Simulation summary

threefold-coordinated N with a dangling bond (bonded to three Ga) near Si₃N₄/GaN interfaces on polar GaN faces, 1.0 Å into the GaN from interface 2, the N face, (000-1), of GaN against Si3N4, total charge 0, reaction: among the atoms of N• + H2, a step that breaks N-Si and forms N-H and Si-N | LC-ωPBE (remark: one path at one site in one model; a more direct path may be much lower; the dangling bond's spin starts on another atom; not checked against measurements) | forward energy barrier: 1.08 eV
oxygen vacancy near the a-La₂O₃/a-SiO₂ interface, 3.1 Å into the amorphous La2O3 from interface 1, total charge +1, reaction: H in the O vacancy → the vacancy + H on a nearby anion | HISS (remark: one path at one site in one model; a lower spin state wasn't relaxed; not checked against measurements) | forward energy barrier: 2.97 eV | reverse energy barrier: 0.28 eV | ΔE_rxn: 2.69 eV
a regular O atom near the interface of HfO2/SiO2 on Si(001), 1.3 Å into the amorphous SiO2 from interface 4, the lower (001) face of Si against SiO2, total charge +1, reaction: H in a bond of the channel → H on the interface's O | HISS (remark: one path at one site in one model; not checked against measurements) | forward energy barrier: 2.17 eV | reverse energy barrier: 1.87 eV | ΔE_rxn: 0.30 eV
O vacancy near the interface of monoclinic HfO₂ with its (001) face on amorphous SiO₂, 0.2 Å into the monoclinic HfO2 from interface 1, total charge +1, reaction: H in the O vacancy → the vacancy + H on a nearby anion | HSE06 (remark: one path at one site in one model; a route with other bond changes is lower; an end point may not be fully relaxed; the path dips below its start; not checked against measurements) | forward energy barrier: 2.15 eV
normal O site near the interface of an amorphous HfO₂ film on amorphous InGaZnO₄, 1.8 Å into the amorphous HfO2 from interface 1, total charge +1, reaction: O-H → H on another O, sought towards the channel's middle | HISS (remark: one path at one site in one model; not checked against measurements) | forward energy barrier: 0.32 eV | reverse energy barrier: 0.54 eV | ΔE_rxn: -0.22 eV
a Ge dangling bond (backed by three Ge) near the interface of GeO2 on Ge(001), 1.5 Å into the Ge from interface 2, total charge 0, reaction: Ge• + H2 → Ge-H + H | r²SCAN+rVV10 (remark: one path at one site in one model; the released atom ends up bonded, not free; the reactants have a lower arrangement; not checked against measurements) | forward energy barrier: 0.78 eV
Si•(Si₂Ge) dangling bond near the HfO₂/SiO₂/Si₀.₇₅Ge₀.₂₅(001) interface with the Si₀.₇₅Ge₀.₂₅ held to the Si in-plane lattice, 0.4 Å into the Si0.75Ge0.25 from interface 1, the upper (001) face of Si0.75Ge0.25 against SiO2, total charge 0, reaction: Si• + H2 → Si-H + H | RPBE (remark: one path at one site in one model; the released atom ends up bonded, not free; a higher saddle may be missing; the same calculation in HSE06 missed its lab check) | forward energy barrier: 1.43 eV
near-interface O vacancy in Al₂SiO₅/GaN(0001), 5.0 Å into the amorphous Al2SiO5 from interface 1, the Ga face, (0001), of GaN against Al2SiO5, total charge +1, reaction: H in the O vacancy → the vacancy + H on a nearby anion | HISS (remark: one path at one site in one model; not checked against measurements) | forward energy barrier: 2.65 eV
an O vacancy near the interface of amorphous HfO2 on amorphous InGaZn4O7, 0.9 Å into the amorphous InGaZn4O7 from interface 2, total charge +2, reaction: H in the O vacancy + H on a nearby anion → the vacancy + H2 | HSE06 (remark: one path at one site in one model; the H2 is bound to the site; an end point may not be fully relaxed; more than one step, with one saddle converged; the path dips below its start; not checked against measurements) | forward energy barrier: 2.27 eV
a Si dangling bond (backed by three Si) near the interface of HfO2 on Si(001), 0.6 Å into the Si from interface 1, the upper (001) face of Si against HfO2, total charge +1, reaction: among the atoms of Si-H + H on an anion, a step that breaks Si-H and O-H and forms Si-H and O-H | HSE06 (remark: one path at one site in one model; a more direct path may be much lower; the reactants have a lower arrangement; this method missed its lab check) | forward energy barrier: 1.46 eV
S monovacancy near the interface of h-BN-capped monolayer MoS₂, 1.5 Å into the monolayer MoS2 from interface 1, total charge +1, reaction: H in the S vacancy → the vacancy + H on a nearby anion | HISS (remark: one path at one site in one model; may include a change elsewhere in the stack; not checked against measurements) | forward energy barrier: 1.79 eV | reverse energy barrier: 1.38 eV | ΔE_rxn: 0.41 eV
near-interface C dangling bond backed by three Si, SiO₂ on the polar faces of 4H-SiC, model 3, 0.8 Å into the 4H-SiC from interface 2, the C face, (000-1), of 4H-SiC against SiO2, total charge 0, reaction: C-H → bare C + H in a nearby bond | HSE06 (remark: one path at one site in one model; the bonds that change differ from those named; this method missed its lab check) | forward energy barrier: 3.68 eV | reverse energy barrier: 0.36 eV | ΔE_rxn: 3.32 eV